Calculated properties

Calculations on Y2CuGa3 (space group P3m1) with DFT (PBEsol) yield an electrical resistivity anisotropy ratio (max/min) of 4.28, an electrical resistivity due to phonon scattering at room temperature along the least resistive direction of 22.28 μΩ·cm, a ρ(300 K) for 8 nm × 8 nm wire of 46.3 μΩ·cm, a τ_Drude(300 K) of 22.7 fs, a ħω_p (PBEsol) of 2.68 eV and a ρ_ph(77 K) from Ziman's resistivity formula of 4.96 μΩ·cm. With DFT (PBEsol), we obtain for tetragonal Mg₂Rh (space group I4/mmm, No. 139) an electrical resistivity anisotropy ratio (max/min) of 1.34, an electrical resistivity due to phonon scattering at room temperature along the least resistive direction of 5.33 μΩ·cm, a ρ(300 K) for 8 nm × 8 nm wire of 18.2 μΩ·cm, a τ_Drude(300 K) of 25.9 fs, a ħω_p (PBEsol) of 5.43 eV and a ρ_ph(77 K) from Ziman's resistivity formula of 1.01 μΩ·cm. With DFT (PBEsol), we obtain for tetragonal Th₂Zn (space group I4/mcm, No. 140) an electrical resistivity anisotropy ratio (max/min) of 1.84, an electrical resistivity due to phonon scattering at room temperature along the least resistive direction of 22.77 μΩ·cm, a ρ(300 K) for 8 nm × 8 nm wire of 31.2 μΩ·cm, a τ_Drude(300 K) of 7.6 fs, a ħω_p (PBEsol) of 4.44 eV and a ρ_ph(77 K) from Ziman's resistivity formula of 7.11 μΩ·cm. With DFT (PBEsol), we obtain for orthorhombic LuSi (lutetium monosilicide) (space group Cmcm, No. 63) an electrical resistivity anisotropy ratio (max/min) of 5.43, an electrical resistivity due to phonon scattering at room temperature along the least resistive direction of 9.22 μΩ·cm, a ρ(300 K) for 8 nm × 8 nm wire of 14.1 μΩ·cm, a τ_Drude(300 K) of 15.1 fs, a ħω_p (PBEsol) of 4.18 eV and a ρ_ph(77 K) from Ziman's resistivity formula of 2.54 μΩ·cm.